{"formula": "MgB2Se4", "sg": "I4/m", "case": "on the lattice of MgB2S4", "xc": "PBEsol", "compression modulus [GPa]": 78}
{"formula": "plutonium triiodide (PuI3)", "case": "two-dimensional structure", "xc": "HSE06", "ionization energy [eV]": 6.15}